DFT results

Task: estimate the r2SCAN meta-GGA result for Zn6AuTi (#123).
Answer: bulk modulus K 115 GPa

Q: What does r2SCAN meta-GGA give for NbFr3F7 (#8)?
A: The cell volume per atom is 24 Å3/atom.

Q: What does r2SCAN+rVV10 give for AuBa2P3 (#14)?
A: The hole mass along an axis tilted 7° from [10−1] is 0.31 m_e, the hole effective mass along the b axis is 0.45 m_e and the hole mass along an axis tilted 30° from [101] is 2.3 m_e.

Task: estimate the r2SCAN meta-GGA result for Zn2AgLa (#216).
Answer: R(450 nm) 45 %, R(550 nm) 62 %, R(633 nm) 69 % and R(650 nm) 72 %

Q: What does r2SCAN meta-GGA give for GaFe3Mn (#11)?
A: The logarithmic volume derivative of the magnetic moment is 0.71 and the incompressibility K is 131 GPa.

Q: What does r2SCAN meta-GGA give for PdZn2Na3O6 (#12)?
A: The Pd–O nearest-neighbor distance is 2.01 angstrom, the Zn–O nearest-neighbor distance is 2.10 angstrom and the Na–O nearest-neighbor distance is 2.32 angstrom.

Task: estimate the r2SCAN meta-GGA result for Rh8GeSb2 (#71).
Answer: Rh 4d PDOS at E_F (states/eV/Rh atom) 0.40, Ge 4s PDOS at E_F (states/eV/Ge atom) 0.021, Ge 4p PDOS at E_F (states/eV/Ge atom) 0.11, Sb 5s PDOS at E_F (states/eV/Sb atom) 0.010 and Sb 5p PDOS at E_F (states/eV/Sb atom) 0.15

Task: estimate the HSE06 hybrid DFT result for SrAgP (P63/mmc).
Answer: computed bandgap energy 0.9 eV